DFT results

Calculations on cubic Laves phase NaPt2 (pressure: 2.5 GPa) with PET-OMat-S (machine-learned potential) yield a lowest optical phonon at the zone centre (negative if imaginary) of 65.69 cm⁻¹.
Calculations on LaInTe3 in P3m1 with PBE+D3(BJ) yield a lowest optical phonon at the zone centre (negative if imaginary) of 24.01 cm⁻¹.
Calculations on BAs in P63/mmc (+3% [11-20] uniaxial strain) with LDA yield a lowest optical phonon at the zone centre (negative if imaginary) of 29.79 cm⁻¹.
With PBE+D3(BJ), we obtain for CdCl2 in Fm-3m a lowest optical phonon at the zone centre (negative if imaginary) of 94.09 cm⁻¹, a mean electronic relative permittivity of 4.337, a long-wavelength refractive index (mean over directions) of 2.083 and a birefringence (extraordinary less ordinary index) of 0.000. Measurements on CdCl2 (R-3m) find a refractive index of 1.85 (at 589 nm, middle principal value).